Calculated properties

At the CCSD(T)//ωB97X-D3(BJ) level, the reaction AlH2I(g) + e⁻ → AlHI⁻(g) + H(g) (remark: not checked against measurements) shows a thermochemical threshold Eth(0 K) of 1.60 eV.